Calculated properties

When the reaction HF(g) → HF(surface, split or whole) on HF-treated Al2O3(1-102) (alpha phase, bare before treatment, 6.6 molecules adsorbed per nm²) (1.22 nm² surface cell) is calculated with r2SCAN+rVV10 (remark: not checked against measurements), the avg. reaction energy, zero to current coverage is -2.25 eV and the average reaction energy from 4.1 per nm² to this coverage is -2.15 eV. When the reaction O(surface) + F2(g) → 2 F(surface) + 1/2 O2(g) on fluorinated monoclinic ZrO2(001), with 7.5 bridging F per nm², after replacing 1.9 O per nm² by 2 F each (1.07 nm² cell) is calculated with RPBE//r2SCAN+rVV10 (remark: not checked against measurements; a rebuilt layer, which a real surface needn't reach), the avg. reaction energy, zero to current coverage is -4.28 eV.